With HSE06+D3, we obtain for InGa3Tl4Se8 [P3m1] a computed band gap of 0.53 eV.